{"compound": "Ag3Cu3Cd3Sb4S12", "space_group": "R3", "method": "r²SCAN", "energy of formation [eV/atom]": -0.39}
{"compound": "Sn3RuS4", "space_group": "P6_3mc", "method": "r²SCAN", "energy of formation [eV/atom]": -0.49}
{"compound": "MgSn2S4", "space_group": "Fd-3m", "method": "r2SCAN+rVV10", "energy of formation [eV/atom]": -0.70}
{"compound": "Sr2Ti5O12", "space_group": "Amm2", "method": "r²SCAN", "energy of formation [eV/atom]": -3.36}